Q: What does PBEsol give for B2 NdCd?
A: The DOS within ~0.2 eV of E$_F$ is 4.187 states/eV per atom, the mean carrier speed at the Fermi energy is 0.937 10⁵ m/s, the spin polarization near the Fermi level is 86.44 % and the largest atomic spin magnetic moment is 3.251 μB.

Task: estimate the PBE result for Ca$_2$SO (space group P4/mmm) (remark: doubtful: it includes the strain energy of another functional's geometry).
Answer: ΔE$_f$ -2.27 eV per atom